Computed values

At the r2SCAN+rVV10 level, octafluorocyclobutane adsorbed on bare CoSi2(111), ending in a Si-Co-Si trilayer (molecular adsorbate, areal density 0.91 nm⁻²) shows a min. nonbonded d(F···Si), F in adsorbate, Si in surface of 3.47 Å.